Computed values

Calculations on SrSn<sub>3</sub>Te<sub>4</sub> (P4/mmm, #123) with HSE06 yield a highest vibration at Γ, without the longitudinal shift, in HSE06 of 151 cm⁻¹.
With HSE06, we obtain for Cu2ZnSiSe2S2 (C2) a highest vibration at Γ, without the longitudinal shift, in HSE06 of 497 cm⁻¹, a strength of the strongest infrared line in HSE06 of 500 km/mol per formula unit, a strength per volume of all the infrared lines in HSE06 of 12.37 km/mol per Å³ and a share of the strongest infrared line in the strength of all, in HSE06 of 26 %.
With HSE06, we obtain for Na<sub>2</sub>CuF<sub>4</sub> (P2<sub>1</sub>/c, #14) a highest vibration at Γ, without the longitudinal shift, in HSE06 of 505 cm⁻¹, a strength of the strongest infrared line in HSE06 of 221 km/mol per formula unit, a strength per volume of all the infrared lines in HSE06 of 13.04 km/mol per Å³, a share of the strongest infrared line in the strength of all, in HSE06 of 20 % and a frequency of the strongest infrared line in HSE06 of 428 cm⁻¹.
With HSE06, we obtain for CoPt<sub>3</sub>O<sub>6</sub> (Cmmm, #65) a highest vibration at Γ, without the longitudinal shift, in HSE06 of 775 cm⁻¹, a strength of the strongest infrared line in HSE06 of 1582 km/mol per formula unit, a strength per volume of all the infrared lines in HSE06 of 38.48 km/mol per Å³, a share of the strongest infrared line in the strength of all, in HSE06 of 37 % and a frequency of the strongest infrared line in HSE06 of 654 cm⁻¹.